DFT results

Calculations on Cd2SeTe (P3m1) with LDA yield a volume per atom of 31 Å³/atom. With PBEsol, we obtain for CaPd2As2 (I4/mmm) (ε_biax = -3% in the (001) plane) (remark: without LO-TO splitting) a top zone-centre optical mode of 253 1/cm. With PBE, we obtain for MgGeO3 (magnesium metagermanate) (I4/mcm) (P = 7.5 GPa) an electron effective mass m* of 0.31 m_e. Calculations on HfZrSe3Te3 (Pm) with vdW-DF-cx yield a computed bandgap energy of 0.0 eV.